{"formula": "ordered Ga₀.₂₅Al₀.₇₅P", "sg": "P4̄3m", "case": "Pd_{Al} defect, chemically ordered alloy", "xc": "r2SCAN with HSE06 band edges", "zero-phonon line for hole capture in charge state -1 [eV]": 1.19, "Franck–Condon relaxation energy on hole trapping by the -1 charge state [eV]": 0.20, "average phonon energy for hole capture in charge state -1 [meV]": 34, "lower bound on the electron–phonon coupling strength (Huang–Rhys S) for hole capture at defect charge -1": 5.7, "classical barrier for nonradiative hole capture in charge state -1 [eV]": 1.25, "emission FWHM at 300 K for hole capture in charge state -1 [eV]": 0.25}
{"formula": "ScAl7N8", "sg": "Cm", "case": "Bi on Al's site, an ordered alloy, on the 2a site with 4 N neighbours at a mean 1.91 Å", "xc": "r2SCAN with HSE06 band edges", "zero-phonon line (ZPL) for electron capture at q = +1 [eV]": 3.01, "E_rel (e⁻ capture at q = +1) [eV]": 0.61, "mean phonon energy of the q → q − 1 electron-capture transition with q = +1 [meV]": 76, "lower bound on the Huang–Rhys factor S for electron capture in charge state +1": 8.1, "classical barrier for nonradiative electron capture in the +1 charge state [eV]": 2.37, "free-to-bound emission linewidth at 300 K (electron capture in charge state +1) [eV]": 0.53}
{"formula": "orthorhombic diantimony triselenide", "sg": "Pnma", "case": "Li_{Sb} defect, at the 4c position, 6 × Se at ⟨d⟩ = 2.95 Å", "xc": "r2SCAN+rVV10 with HSE06 band edges", "zero-phonon line for hole capture in charge state -1 [eV]": 0.71}
{"formula": "zinc-blende ZnS", "sg": "F4̄3m", "case": "Nᵢ defect", "xc": "DD-RSH-CAM", "remark": "a lower state may be missing; this method missed its lab check on levels", "zero-phonon line (ZPL) for electron capture at q = +1 [eV]": 2.52, "E_rel (e⁻ capture at q = +1) [eV]": 0.82, "mean phonon energy of the q → q − 1 electron-capture transition with q = +1 [meV]": 70, "classical barrier for nonradiative electron capture in the +1 charge state [eV]": 0.87, "E_em (radiative e⁻ capture, initial charge +1) [eV]": 1.69, "free-to-bound emission linewidth at 300 K (electron capture in charge state +1) [eV]": 0.60}
{"formula": "Al7BN8", "sg": "Cm", "case": "Sc on Al's site, an ordered alloy, on the 4b site with 4 N neighbours at a mean 1.90 Å", "xc": "HSE06 hybrid DFT", "zero-phonon line for hole capture in charge state -1 [eV]": 4.43, "Franck–Condon relaxation energy on hole trapping by the -1 charge state [eV]": 1.13, "average phonon energy for hole capture in charge state -1 [meV]": 82, "lower bound on the electron–phonon coupling strength (Huang–Rhys S) for hole capture at defect charge -1": 13.7, "classical barrier for nonradiative hole capture in charge state -1 [eV]": 2.42, "PL peak position for radiative hole capture by the -1 charge state [eV]": 3.31}
{"formula": "ordered AlSb₀.₁₂₅As₀.₈₇₅", "sg": "F4̄3m", "case": "W_{Al} defect, ordered alloy, 16e site, 3 As + 1 Sb neighbours at a mean 2.49 Å", "xc": "DD-RSH-CAM", "zero-phonon line for hole capture in charge state 0 [eV]": 1.18, "Franck–Condon relaxation energy on hole trapping by the 0 charge state [eV]": 0.21, "average phonon energy for hole capture in charge state 0 [meV]": 28, "lower bound on the electron–phonon coupling strength (Huang–Rhys S) for hole capture at defect charge 0": 7.6, "classical barrier for nonradiative hole capture in charge state 0 [eV]": 1.13, "PL peak position for radiative hole capture by the 0 charge state [eV]": 0.97}
{"formula": "C (carbon)", "sg": "Fd3̄m", "case": "I_{C} defect", "xc": "r2SCAN with HSE06 band edges", "remark": "an unsure finite-size correction", "zero-phonon line (ZPL) for electron capture at q = +2 [eV]": 3.29, "E_rel (e⁻ capture at q = +2) [eV]": 0.40, "mean phonon energy of the q → q − 1 electron-capture transition with q = +2 [meV]": 100, "lower bound on the Huang–Rhys factor S for electron capture in charge state +2": 4.0, "classical barrier for nonradiative electron capture in the +2 charge state [eV]": 5.28, "free-to-bound emission linewidth at 300 K (electron capture in charge state +2) [eV]": 0.48}
{"formula": "YAG (yttrium aluminium garnet)", "case": "Feᵢ defect", "xc": "r2SCAN with HSE06 band edges", "remark": "a lower state may be missing; an unsure finite-size correction", "zero-phonon line (ZPL) for electron capture at q = +3 [eV]": 4.09, "E_rel (e⁻ capture at q = +3) [eV]": 1.11, "mean phonon energy of the q → q − 1 electron-capture transition with q = +3 [meV]": 74, "lower bound on the Huang–Rhys factor S for electron capture in charge state +3": 15.0, "classical barrier for nonradiative electron capture in the +3 charge state [eV]": 2.00, "free-to-bound emission linewidth at 300 K (electron capture in charge state +3) [eV]": 0.71}
{"formula": "ordered Mg₀.₂₅Zn₀.₇₅Se", "sg": "P4̄3m", "case": "W_{Mg} defect, chemically ordered alloy", "xc": "r2SCAN with HSE06 band edges", "zero-phonon line for hole capture in charge state +1 [eV]": 1.53, "Franck–Condon relaxation energy on hole trapping by the +1 charge state [eV]": 0.43, "average phonon energy for hole capture in charge state +1 [meV]": 21, "lower bound on the electron–phonon coupling strength (Huang–Rhys S) for hole capture at defect charge +1": 20.4, "classical barrier for nonradiative hole capture in charge state +1 [eV]": 0.70, "emission FWHM at 300 K for hole capture in charge state +1 [eV]": 0.36}
{"formula": "PbZrO₃ (lead(II) zirconate)", "sg": "Pbam", "case": "Mn_{Zr} defect", "xc": "HSE06 hybrid DFT", "remark": "this method missed its lab check on levels", "zero-phonon line for hole capture in charge state -2 [eV]": 1.97, "Franck–Condon relaxation energy on hole trapping by the -2 charge state [eV]": 1.59, "average phonon energy for hole capture in charge state -2 [meV]": 53, "lower bound on the electron–phonon coupling strength (Huang–Rhys S) for hole capture at defect charge -2": 30.3, "classical barrier for nonradiative hole capture in charge state -2 [eV]": 0.02}
{"formula": "wurtzite beryllium monoxide", "case": "Gd_{Be} defect", "xc": "r2SCAN with HSE06 band edges", "remark": "the carriers may be the host's own; this method missed its lab check on levels", "zero-phonon line for hole capture in charge state 0 [eV]": 7.81, "Franck–Condon relaxation energy on hole trapping by the 0 charge state [eV]": 1.08, "average phonon energy for hole capture in charge state 0 [meV]": 104, "lower bound on the electron–phonon coupling strength (Huang–Rhys S) for hole capture at defect charge 0": 10.4, "classical barrier for nonradiative hole capture in charge state 0 [eV]": 10.43, "emission FWHM at 300 K for hole capture in charge state 0 [eV]": 0.81}
{"formula": "ordered Ga₀.₇₅Al₀.₂₅P", "sg": "P4̄3m", "case": "Tiᵢ defect, chemically ordered alloy", "xc": "r2SCAN with HSE06 band edges", "remark": "a lower state may be missing", "zero-phonon line (ZPL) for electron capture at q = +2 [eV]": 1.61, "E_rel (e⁻ capture at q = +2) [eV]": 0.11, "free-to-bound emission linewidth at 300 K (electron capture in charge state +2) [eV]": 0.18}
{"formula": "HfSiO₄ (hafnium(IV) silicate)", "sg": "I4₁/amd", "case": "Fe_{Si} defect", "xc": "HSE06 hybrid DFT", "remark": "this method missed its lab check on levels", "zero-phonon line for hole capture in charge state -2 [eV]": 5.21, "Franck–Condon relaxation energy on hole trapping by the -2 charge state [eV]": 1.01, "average phonon energy for hole capture in charge state -2 [meV]": 89, "lower bound on the electron–phonon coupling strength (Huang–Rhys S) for hole capture at defect charge -2": 11.3, "classical barrier for nonradiative hole capture in charge state -2 [eV]": 4.38, "PL peak position for radiative hole capture by the -2 charge state [eV]": 4.20}
{"formula": "ferroelectric lithium metatantalate", "case": "Re_{Ta} defect", "xc": "DD-RSH-CAM", "zero-phonon line for hole capture in charge state +1 [eV]": 3.33, "Franck–Condon relaxation energy on hole trapping by the +1 charge state [eV]": 1.13, "average phonon energy for hole capture in charge state +1 [meV]": 90, "lower bound on the electron–phonon coupling strength (Huang–Rhys S) for hole capture at defect charge +1": 12.5, "classical barrier for nonradiative hole capture in charge state +1 [eV]": 1.08, "PL peak position for radiative hole capture by the +1 charge state [eV]": 2.20}
{"formula": "tetragonal hafnium(IV) oxide", "case": "Co_{Hf} defect", "xc": "HSE06 hybrid DFT", "remark": "this method missed its lab check on levels", "zero-phonon line (ZPL) for electron capture at q = -1 [eV]": 4.24, "E_rel (e⁻ capture at q = -1) [eV]": 1.25, "mean phonon energy of the q → q − 1 electron-capture transition with q = -1 [meV]": 64, "lower bound on the Huang–Rhys factor S for electron capture in charge state -1": 19.5, "classical barrier for nonradiative electron capture in the -1 charge state [eV]": 1.79, "E_em (radiative e⁻ capture, initial charge -1) [eV]": 2.99}
{"formula": "MgZn7Se8", "sg": "F-43m", "case": "Ti on Zn's site, an ordered alloy, on the 4b site with 4 Se neighbours at a mean 2.47 Å", "xc": "DD-RSH-CAM", "remark": "this method missed its lab check on levels", "zero-phonon line for hole capture in charge state 0 [eV]": 1.61, "Franck–Condon relaxation energy on hole trapping by the 0 charge state [eV]": 0.36, "average phonon energy for hole capture in charge state 0 [meV]": 26, "lower bound on the electron–phonon coupling strength (Huang–Rhys S) for hole capture at defect charge 0": 14.0, "classical barrier for nonradiative hole capture in charge state 0 [eV]": 1.10, "PL peak position for radiative hole capture by the 0 charge state [eV]": 1.26}